Simulation summary

compound	system	theory	remark	shortest Ta–N bond length [Å]	maximum Ta–N bond length [Å]
clean, distorted cubic TaN(100) surface	surface Ta atom (bonded to 5 N; 0.7 Å below the surface's top heavy atom; one of 16 alike)	r2SCAN+rVV10	the thin slab distorts; the surface is metastable, as it has a lower form	2.12	2.37